Calculated properties

Calculations on HfTaCSi [R3m] with GGA-PBE yield an energy of formation of -0.6 eV per atom.